Computed values

LDA run on In2GaAlSb4 (R3m) (remark: without LO-TO splitting) finished: top zone-centre optical mode = 318 1/cm
PBE run on B2 PdAl (No. 221) finished: volume per atom = 14.6 Å^3/atom
GLLB-SC run on VPO5 (No. 12), +3% shear deformation between [010] and [100] finished: theoretical minimum direct band gap = 3.470 eV
HSE06@PBE run on RbSrLaTeO6 (No. 216), -0.8% equibiaxial strain in (111) (remark: doubtful: the cells may differ in a second way, such as a distortion that only some of them made, so their differences needn't come from the stated change) finished: theoretical minimum direct band gap = 4.748 eV